DFT results

[GFN1-xTB (tight binding)] B20 cobalt monosilicide: average volume per atom = 11.5 A^3/atom
[MACE-MPA-0 (machine-learned potential)] orthorhombic MnCoF4 (Cmmm), [100] axis strained uniaxially by +1.6%: average volume per atom = 13.4 A^3/atom